First-principles data

Formula, Symmetry, Case, Theory, Remark, Result
U2RuGa8, P4/mmm, +1.6% uniaxial strain along [001], PBEsol+SOC, not the ground state; doubtful, "density of states within about 0.4 eV of the Fermi level 1.170 states/eV per atom; largest spin moment on one atom 1.049 μB; largest orbital moment on one atom, in size 1.217 μB"
ordered Hg₀.₅Zn₀.₅Se, Cm, -0.75% uniaxial strain along [11-20], PET-MAD-S 1.6 (machine-learned potential), -, volume 26 Å³ per atom